Calculated properties

Hf₂MoSi₂ (310) surface [P4/mbm] / DFT (r2SCAN) / surface energy: 2.50 J/m2
ZrTi₂Te [I4̄] / DFT (r2SCAN) / density: 6.50 g/cm³ / energy above competing phases: 79 meV/atom / cohesive energy: 4.77 eV/atom / states at Fermi level: 0.80 per eV per atom